First-principles data

| compound | system | method | ⟨d(N–Al)⟩ over 2 Al neighbors of the defect N [angstrom] |
|---|---|---|---|
| corundum (Al2O3) | nitrogen on the oxygen site, C2 geometry, q = 0 | HSE06 at r2SCAN's lattice | 1.890 |